Simulation summary

With DD-PBE0 on HSE06 geometries, we obtain for interstitial platinum in Si (charge +1, spin 1/2, about C2h symmetry, nucleus: Si with 4 Si at 2.32 to 2.36 Å, 2.32 Å from the atom with the most spin, mean of 2 alike) (remark: probably depends on the cell's size; the isotropic part lacks core polarization) a ²⁹Si isotropic hyperfine coupling constant of 3.38 MHz and an axial spin-dipolar term b of the ²⁹Si A-tensor (A∥ = a_iso + 2b) of -0.79 MHz.